First-principles data

With full matrix elements in PBEsol, on HSE06's bands, we obtain for BiPrO<sub>3</sub> (R3c, rhombohedral) a mobility of electrons from a full-matrix-element calculation of 12 cm²/(V s).
With r2SCAN+rVV10, we obtain for MgSi<sub>2</sub>H<sub>2</sub>Br<sub>2</sub> (R-3m, rhombohedral) a cell volume per atom of 20.9 Å³/atom.
Calculations on TlLaS2 (R-3m) (temperature: 300) with HSE06 yield a κ<sub>L</sub> along the highest-κ<sub>L</sub> direction (BTE, HSE06, 300 K) of 1.43 W/m·K, a HSE06-BTE average κ<sub>lat</sub> at 300 K with no isotope scattering of 1.14 W/m·K, a four-phonon scattering fraction for heat-carrying phonons at 300 K (BTE, HSE06) of 27.0 %, a Λ<sub>50</sub> at 300 K (phonon BTE, HSE06) of 5.5 nm, a phonon thermal conductivity along a at 300 K from the BTE with HSE06 force constants of 1.43 W/m·K and a HSE06 phonon thermal conductivity in the b direction at 300 K from Boltzmann transport theory of 1.43 W/m·K.
As measured, CrO2 (P42/mnm) has a saturation moment per atom of 0.69 μB (0 K). Calculations on CrO<sub>2</sub> (Pbca, orthorhombic) with r2SCAN+U yield a magnetic moment per atom of 0.67 μB per atom.